{"compound": "wurtzite AlN", "space_group": "P63mc", "system": "O on N's site next to Sc on Al's site, charge 0, spin 1/2, about C1 symmetry, nucleus: Al with 3 N at 1.89 to 1.92 Å and 1 O at 1.96 Å, 2.94 Å from the atom with the most spin", "method": "DFT-HSE06", "quadrupole coupling constant C_Q(²⁷Al) [MHz]": 9.25, "asymmetry of the EFG tensor": 0.21, "spin density integrated over the atom's Voronoi cell [electrons]": 0.190, "local s-channel spin population (PAW-sphere projection) [electrons]": 0.012, "spin-up minus spin-down p occupation in the atom's PAW sphere [electrons]": 0.030, "N_d↑ − N_d↓ in the atom's PAW sphere [electrons]": 0.016}